DFT results

formula, symmetry, functional, remark, result, experiment
Ba3(AsO4)2, #166, Boltzmann equation in the hybrid HSE06, -, "share of the lattice thermal conductivity that is tunnelling between modes at 300 K by the Boltzmann equation in HSE06 31.84 %; ratio of the best direction's lattice thermal conductivity to the worst's at 300 K by the Boltzmann equation in HSE06 1.26; lattice thermal conductivity in its worst direction at 300 K by the Boltzmann equation in HSE06 0.92 W/(m K); mean width of the phonons, as a share of their frequency, at 300 K by the Boltzmann equation in HSE06 7.01 %; mean lattice thermal conductivity in HSE06 at 300 K 0.999 W/(m K)", -
chalcopyrite CuBSe2, -, Boltzmann equation in the hybrid HSE06, -, "share of the lattice thermal conductivity that is tunnelling between modes at 300 K by the Boltzmann equation in HSE06 2.80 %; ratio of the best direction's lattice thermal conductivity to the worst's at 300 K by the Boltzmann equation in HSE06 1.14; lattice thermal conductivity in its worst direction at 300 K by the Boltzmann equation in HSE06 6.22 W/(m K); mean width of the phonons, as a share of their frequency, in HSE06 at 300 K 1.5 %; mean lattice thermal conductivity at 300 K by the Boltzmann equation in HSE06 6.50 W/(m K)", -
barium scandium oxide Ba3Sc2O6, #139, Boltzmann equation in the hybrid HSE06, -, "share of the lattice thermal conductivity that is tunnelling between modes at 300 K by the Boltzmann equation in HSE06 9.59 %; ratio of the best direction's lattice thermal conductivity to the worst's at 300 K by the Boltzmann equation in HSE06 1.64; lattice thermal conductivity in its worst direction at 300 K by the Boltzmann equation in HSE06 2.77 W/(m K); mean width of the phonons, as a share of their frequency, at 300 K by the Boltzmann equation in HSE06 2.99 %; mean lattice thermal conductivity in HSE06 at 300 K 3.96 W/(m K)", -
bismuth scandium molybdenum oxide Bi3ScMo2O12, #15, Boltzmann equation in the hybrid HSE06, -, "share of the lattice thermal conductivity that is tunnelling between modes at 300 K by the Boltzmann equation in HSE06 33.61 %; ratio of the best direction's lattice thermal conductivity to the worst's at 300 K by the Boltzmann equation in HSE06 1.97; lattice thermal conductivity in its worst direction at 300 K by the Boltzmann equation in HSE06 0.93 W/(m K); mean width of the phonons, as a share of their frequency, at 300 K by the Boltzmann equation in HSE06 3.47 %; mean lattice thermal conductivity at 300 K by the Boltzmann equation in HSE06 1.33 W/(m K); mean lattice thermal conductivity in HSE06 at 300 K in grains of 20 nm 0.991 W/(m K)", -
cesium actinium niobium oxide CsAcNb2O7, #123, Boltzmann equation in the hybrid HSE06, -, "share of the lattice thermal conductivity that is tunnelling between modes at 300 K by the Boltzmann equation in HSE06 13.05 %; ratio of the best direction's lattice thermal conductivity to the worst's at 300 K by the Boltzmann equation in HSE06 4.93; lattice thermal conductivity in its worst direction at 300 K by the Boltzmann equation in HSE06 0.81 W/(m K); mean width of the phonons, as a share of their frequency, at 300 K by the Boltzmann equation in HSE06 4.40 %; mean lattice thermal conductivity in HSE06 at 300 K 2.94 W/(m K)", -
gold selenide AuSe2, #11, Boltzmann equation in the hybrid HSE06+D3, relaxed again to an a axis 10% shorter than its try's, "share of the lattice thermal conductivity that is tunnelling between modes at 300 K by the Boltzmann equation in HSE06 4.34 %; mean width of the phonons, as a share of their frequency, at 300 K by the Boltzmann equation in HSE06 1.53 %", -
copper mercury indium sulfide CuHg2InS4, #31, Boltzmann equation in the hybrid HSE06, -, "share of the lattice thermal conductivity that is tunnelling between modes at 300 K by the Boltzmann equation in HSE06 8.06 %; ratio of the best direction's lattice thermal conductivity to the worst's at 300 K by the Boltzmann equation in HSE06 1.46; lattice thermal conductivity in its worst direction at 300 K by the Boltzmann equation in HSE06 1.31 W/(m K); mean width of the phonons, as a share of their frequency, at 300 K by the Boltzmann equation in HSE06 3.82 %; mean lattice thermal conductivity in HSE06 at 300 K 1.55 W/(m K)", -
barium copper oxide BaCu2O2, #141, Boltzmann equation in the hybrid HSE06, -, "share of the lattice thermal conductivity that is tunnelling between modes at 300 K by the Boltzmann equation in HSE06 13.10 %; ratio of the best direction's lattice thermal conductivity to the worst's at 300 K by the Boltzmann equation in HSE06 1.54; lattice thermal conductivity in its worst direction at 300 K by the Boltzmann equation in HSE06 1.81 W/(m K); mean width of the phonons, as a share of their frequency, at 300 K by the Boltzmann equation in HSE06 4.96 %; mean lattice thermal conductivity in HSE06 at 300 K 2.5 W/(m K)", -
ZnAlAsSe, #160, Boltzmann equation in the hybrid HSE06, -, "share of the lattice thermal conductivity that is tunnelling between modes at 300 K by the Boltzmann equation in HSE06 0.00 %; ratio of the best direction's lattice thermal conductivity to the worst's at 300 K by the Boltzmann equation in HSE06 1.18; lattice thermal conductivity in its worst direction at 300 K by the Boltzmann equation in HSE06 16.09 W/(m K); mean width of the phonons, as a share of their frequency, at 300 K by the Boltzmann equation in HSE06 0.70 %; mean lattice thermal conductivity at 300 K by the Boltzmann equation in HSE06 18.01 W/(m K); mean lattice thermal conductivity in HSE06 at 300 K in grains of 20 nm 4.35 W/(m K)", -
BeCdGe2P4, #82, Boltzmann equation in the hybrid HSE06, -, "share of the lattice thermal conductivity that is tunnelling between modes at 300 K by the Boltzmann equation in HSE06 0.25 %; ratio of the best direction's lattice thermal conductivity to the worst's at 300 K by the Boltzmann equation in HSE06 1.17; lattice thermal conductivity in its worst direction at 300 K by the Boltzmann equation in HSE06 19.49 W/(m K); mean width of the phonons, as a share of their frequency, at 300 K by the Boltzmann equation in HSE06 0.44 %; mean lattice thermal conductivity in HSE06 at 300 K 21.75 W/(m K)", -
double perovskite Ba2MnWO6, -, Boltzmann equation in the hybrid HSE06, -, "share of the lattice thermal conductivity that is tunnelling between modes at 300 K by the Boltzmann equation in HSE06 8.91 %; mean width of the phonons, as a share of their frequency, at 300 K by the Boltzmann equation in HSE06 2.49 %", -
Y2NS, #166, Boltzmann equation in the hybrid HSE06, -, "share of the lattice thermal conductivity that is tunnelling between modes at 300 K by the Boltzmann equation in HSE06 0.44 %; mean width of the phonons, as a share of their frequency, at 300 K by the Boltzmann equation in HSE06 0.97 %", -
praseodymium gallium oxide PrGaO3, #167, Boltzmann equation in the hybrid HSE06, -, "share of the lattice thermal conductivity that is tunnelling between modes at 300 K by the Boltzmann equation in HSE06 20.87 %; ratio of the best direction's lattice thermal conductivity to the worst's at 300 K by the Boltzmann equation in HSE06 1.03; lattice thermal conductivity in its worst direction at 300 K by the Boltzmann equation in HSE06 2.82 W/(m K); mean width of the phonons, as a share of their frequency, at 300 K by the Boltzmann equation in HSE06 6.81 %; mean lattice thermal conductivity at 300 K by the Boltzmann equation in HSE06 2.85 W/(m K); mean lattice thermal conductivity in HSE06 at 300 K in grains of 20 nm 2.2 W/(m K)", -
β-NbON, -, Boltzmann equation in the hybrid HSE06, -, "share of the lattice thermal conductivity that is tunnelling between modes at 300 K by the Boltzmann equation in HSE06 1.85 %; ratio of the best direction's lattice thermal conductivity to the worst's at 300 K by the Boltzmann equation in HSE06 1.07; lattice thermal conductivity in its worst direction at 300 K by the Boltzmann equation in HSE06 19.75 W/(m K); mean width of the phonons, as a share of their frequency, at 300 K by the Boltzmann equation in HSE06 0.99 %; mean lattice thermal conductivity in HSE06 at 300 K 20.57 W/(m K)", -
BaPbTeO6, #149, Boltzmann equation in the hybrid HSE06, -, "share of the lattice thermal conductivity that is tunnelling between modes at 300 K by the Boltzmann equation in HSE06 2.72 %; ratio of the best direction's lattice thermal conductivity to the worst's at 300 K by the Boltzmann equation in HSE06 1.80; lattice thermal conductivity in its worst direction at 300 K by the Boltzmann equation in HSE06 2.84 W/(m K); mean width of the phonons, as a share of their frequency, in HSE06 at 300 K 1.6 %; mean lattice thermal conductivity in HSE06 at 300 K 4.36 W/(m K)", -
LiBO2, I-42d, Boltzmann equation in the hybrid HSE06, -, "share of the lattice thermal conductivity that is tunnelling between modes at 300 K by the Boltzmann equation in HSE06 1.35 %; ratio of the lattice thermal conductivity in HSE06 at 300 K in the best direction to that in the worst 1.07; lattice thermal conductivity in HSE06 at 300 K in the worst direction 35.88 W/(m K); mean width of the phonons, as a share of their frequency, in HSE06 at 300 K 0.8 %; mean lattice thermal conductivity at 300 K by the Boltzmann equation in HSE06 36.66 W/(m K)", -
O3-type NaCrS2, -, Boltzmann equation in the hybrid HSE06, -, "share of the lattice thermal conductivity that is tunnelling between modes at 300 K by the Boltzmann equation in HSE06 1.62 %; mean width of the phonons, as a share of their frequency, in HSE06 at 300 K 1.2 %", -
copper mercury gallium sulfide CuHg2GaS4, #82, Boltzmann equation in the hybrid HSE06, -, "share of the lattice thermal conductivity that is tunnelling between modes at 300 K by the Boltzmann equation in HSE06 7.00 %; ratio of the best direction's lattice thermal conductivity to the worst's at 300 K by the Boltzmann equation in HSE06 1.13; lattice thermal conductivity in its worst direction at 300 K by the Boltzmann equation in HSE06 1.32 W/(m K); mean width of the phonons, as a share of their frequency, at 300 K by the Boltzmann equation in HSE06 3.60 %; mean lattice thermal conductivity in HSE06 at 300 K 1.43 W/(m K)", -
iron chromium sulfide FeCr2S4, #12, Boltzmann equation in the hybrid HSE06, -, "share of the lattice thermal conductivity that is tunnelling between modes at 300 K by the Boltzmann equation in HSE06 2.65 %; mean width of the phonons, as a share of their frequency, at 300 K by the Boltzmann equation in HSE06 1.44 %", -
gadolinium copper oxide GdCuO2, #166, Boltzmann equation in the hybrid HSE06, -, "share of the lattice thermal conductivity that is tunnelling between modes at 300 K by the Boltzmann equation in HSE06 0.54 %; mean width of the phonons, as a share of their frequency, at 300 K by the Boltzmann equation in HSE06 2.18 %", -
zinc beryllium telluride Zn3BeTe4, #215, Boltzmann equation in the hybrid HSE06, -, "share of the lattice thermal conductivity that is tunnelling between modes at 300 K by the Boltzmann equation in HSE06 0.93 %; ratio of the best direction's lattice thermal conductivity to the worst's at 300 K by the Boltzmann equation in HSE06 1.00; lattice thermal conductivity in its worst direction at 300 K by the Boltzmann equation in HSE06 15.04 W/(m K); mean width of the phonons, as a share of their frequency, at 300 K by the Boltzmann equation in HSE06 0.65 %; mean lattice thermal conductivity in HSE06 at 300 K 15.04 W/(m K)", -
Ca2V2O7, P-1, Boltzmann equation in the hybrid HSE06, -, "share of the lattice thermal conductivity that is tunnelling between modes at 300 K by the Boltzmann equation in HSE06 20.82 %; ratio of the best direction's lattice thermal conductivity to the worst's at 300 K by the Boltzmann equation in HSE06 1.59; lattice thermal conductivity in its worst direction at 300 K by the Boltzmann equation in HSE06 2.15 W/(m K); mean width of the phonons, as a share of their frequency, at 300 K by the Boltzmann equation in HSE06 3.26 %; mean lattice thermal conductivity in HSE06 at 300 K 2.64 W/(m K)", -
Mg3Al2Se6, R3, Boltzmann equation in the hybrid HSE06, -, "share of the lattice thermal conductivity that is tunnelling between modes at 300 K by the Boltzmann equation in HSE06 2.16 %; ratio of the best direction's lattice thermal conductivity to the worst's at 300 K by the Boltzmann equation in HSE06 1.02; lattice thermal conductivity in its worst direction at 300 K by the Boltzmann equation in HSE06 4.46 W/(m K); mean width of the phonons, as a share of their frequency, at 300 K by the Boltzmann equation in HSE06 1.29 %; mean lattice thermal conductivity at 300 K by the Boltzmann equation in HSE06 4.49 W/(m K); mean lattice thermal conductivity in HSE06 at 300 K in grains of 20 nm 1.4 W/(m K)", -
BaHf(BO3)2, #167, Boltzmann equation in the hybrid HSE06, -, "share of the lattice thermal conductivity that is tunnelling between modes at 300 K by the Boltzmann equation in HSE06 13.20 %; mean width of the phonons, as a share of their frequency, in HSE06 at 300 K 3.2 %", -
orthorhombic AgAlO2, -, Boltzmann equation in the hybrid HSE06, -, "share of the lattice thermal conductivity that is tunnelling between modes at 300 K by the Boltzmann equation in HSE06 23.71 %; ratio of the lattice thermal conductivity in HSE06 at 300 K in the best direction to that in the worst 1.17; lattice thermal conductivity in HSE06 at 300 K in the worst direction 1.88 W/(m K); mean width of the phonons, as a share of their frequency, in HSE06 at 300 K 4.8 %; mean lattice thermal conductivity at 300 K by the Boltzmann equation in HSE06 2.08 W/(m K)", -
CdGa4Sb4Se, #160, Boltzmann equation in the hybrid HSE06, -, "share of the lattice thermal conductivity that is tunnelling between modes at 300 K by the Boltzmann equation in HSE06 1.00 %; ratio of the best direction's lattice thermal conductivity to the worst's at 300 K by the Boltzmann equation in HSE06 1.61; lattice thermal conductivity in its worst direction at 300 K by the Boltzmann equation in HSE06 8.12 W/(m K); mean width of the phonons, as a share of their frequency, at 300 K by the Boltzmann equation in HSE06 0.80 %; mean lattice thermal conductivity in HSE06 at 300 K 11.43 W/(m K)", -
Cu2NiSiO5, #12, Boltzmann equation in the hybrid HSE06, -, "share of the lattice thermal conductivity that is tunnelling between modes at 300 K by the Boltzmann equation in HSE06 8.67 %; mean width of the phonons, as a share of their frequency, at 300 K by the Boltzmann equation in HSE06 2.92 %", -
LaLuO3, Pnma, Boltzmann equation in the hybrid HSE06, -, "share of the lattice thermal conductivity that is tunnelling between modes at 300 K by the Boltzmann equation in HSE06 20.87 %; ratio of the best direction's lattice thermal conductivity to the worst's at 300 K by the Boltzmann equation in HSE06 1.08; lattice thermal conductivity in its worst direction at 300 K by the Boltzmann equation in HSE06 2.25 W/(m K); mean width of the phonons, as a share of their frequency, at 300 K by the Boltzmann equation in HSE06 5.12 %; mean lattice thermal conductivity at 300 K by the Boltzmann equation in HSE06 2.33 W/(m K); mean lattice thermal conductivity in HSE06 at 300 K in grains of 20 nm 1.39 W/(m K)", -
CdIn4As4Se, #160, Boltzmann equation in the hybrid HSE06, -, "share of the lattice thermal conductivity that is tunnelling between modes at 300 K by the Boltzmann equation in HSE06 1.00 %; ratio of the best direction's lattice thermal conductivity to the worst's at 300 K by the Boltzmann equation in HSE06 1.34; lattice thermal conductivity in its worst direction at 300 K by the Boltzmann equation in HSE06 8.73 W/(m K); mean width of the phonons, as a share of their frequency, at 300 K by the Boltzmann equation in HSE06 1.30 %; mean lattice thermal conductivity in HSE06 at 300 K 10.7 W/(m K)", -
yttrium aluminum nitride YAlN2, #26, Boltzmann equation in the hybrid HSE06, -, "share of the lattice thermal conductivity that is tunnelling between modes at 300 K by the Boltzmann equation in HSE06 1.00 %; ratio of the best direction's lattice thermal conductivity to the worst's at 300 K by the Boltzmann equation in HSE06 2.56; lattice thermal conductivity in its worst direction at 300 K by the Boltzmann equation in HSE06 12.24 W/(m K); mean width of the phonons, as a share of their frequency, at 300 K by the Boltzmann equation in HSE06 1.00 %; mean lattice thermal conductivity in HSE06 at 300 K 22.1 W/(m K)", -
3R-CuAlO2, -, Boltzmann equation in the hybrid HSE06, -, "share of the lattice thermal conductivity that is tunnelling between modes at 300 K by the Boltzmann equation in HSE06 0.26 %; ratio of the best direction's lattice thermal conductivity to the worst's at 300 K by the Boltzmann equation in HSE06 1.44; lattice thermal conductivity in its worst direction at 300 K by the Boltzmann equation in HSE06 53.64 W/(m K); mean width of the phonons, as a share of their frequency, at 300 K by the Boltzmann equation in HSE06 0.87 %; mean lattice thermal conductivity in HSE06 at 300 K 61.46 W/(m K)", "thermal conductivity = 3.5 W/(m K) (delafossite, 298 K)"
ordered ZnGe0.5Si0.5As2, #82, Boltzmann equation in the hybrid HSE06, -, "share of the lattice thermal conductivity that is tunnelling between modes at 300 K by the Boltzmann equation in HSE06 1.00 %; ratio of the best direction's lattice thermal conductivity to the worst's at 300 K by the Boltzmann equation in HSE06 1.01; lattice thermal conductivity in its worst direction at 300 K by the Boltzmann equation in HSE06 19.16 W/(m K); mean width of the phonons, as a share of their frequency, at 300 K by the Boltzmann equation in HSE06 0.50 %; mean lattice thermal conductivity in HSE06 at 300 K 19.22 W/(m K)", -